Computed values

Calculations on the point defect Ge(Si) (next to 5 Si, 4 V and 1 W) in VW₂MoSi₈ in No. 123 (1-in-32 replacement) with PBEsol yield a ΔE_sub of 0.6 eV.
With PET-OMat-S (machine-learned potential), we obtain for the point defect Fe(Ru) (site 1 of 2) in Ru₂PtCoAl₄ in No. 123 (1-in-8 replacement) a ΔE_sub of 0.7 eV.
With HSE12s, we obtain for ThCu₂P₂(112̄0) surface in No. 164 (t_film = 7.9 Å) a calculated lowest direct bandgap of 1.244 eV.
Calculations on Sc₂NO(001) surface in No. 15 (t_film = 11.1 Å) with r2SCAN yield a mean NN distance of 2.176 Å, a slab thickness between the outermost nuclei of 8.970 Å and a minimum interatomic distance of 2.124 Å.